Simulation summary

With EAM (force field), we obtain for Cu₃Au₂ (space group I4/mmm, #139) an elastic tensor component C11 of 115.3 GPa, an elastic tensor component C12 of 129.4 GPa, an elastic tensor component C13 of 126.0 GPa, an elastic tensor component C33 of 133.3 GPa and an elastic tensor component C44 of 71.52 GPa.